Simulation summary

formula & system & method & remark & common logarithm of the fraction of sites occupied by the intact molecule at equilibrium at 250 °C, disregarding reactions \\
\hline
amorphous SiO2 surface bearing 4.1 OH groups per nm² & trimethoxy(phenyl)silane adsorbed, lateral cell area 1.45 nm², under 10 Pa of gas & transition-state theory on optB88-vdW//r2SCAN+rVV10 & not checked against measurements; one patch of a glass that a learned potential made; the slab has a lower form & -0.2 \\